First-principles data

1. Mg2ZrSnO6 (P4/mmm): AM05 (remark: doubtful) hole mass (harmonic mean over directions) 1.478 m_e